Calculated properties

crystal	method	result
the gas-phase silylation WCl5 + SiH4 → W(SiH3)Cl4 + HCl	ωB97X-D3(BJ)	newly formed W–Si bond distance in product 1 2.54 Å; Mayer's bond order for the new tungsten-silicon bond in the first-listed product 0.95; Hirshfeld partial charge on the W atom of the first product 0.41 e; r_H–Cl (new bond in product 2) 1.28 Å; Mayer bond index for the H-Cl bond formed in the second product 0.99
gas-phase conversion of WF6 to W(SiHCl2)F5 via silylation by SiH2Cl2 with release of HF	ωB97X-D3(BJ)	newly formed W–Si bond distance in product 1 2.55 Å; Mayer's bond order for the new tungsten-silicon bond in the first-listed product 0.86; Hirshfeld partial charge on the W atom of the first product 0.82 e; r_H–F (new bond in product 2) 0.93 Å; Mayer bond index for the H-F bond formed in the second product 0.97
gas-phase conversion of WCl5 to W(SiCl3)Cl4 via silylation by SiHCl3 with release of HCl	ωB97X-D3(BJ)	newly formed W–Si bond distance in product 1 2.49 Å; Mayer's bond order for the new tungsten-silicon bond in the first-listed product 0.86; Hirshfeld partial charge on the W atom of the first product 0.36 e; r_H–Cl (new bond in product 2) 1.28 Å; Mayer bond index for the H-Cl bond formed in the second product 0.99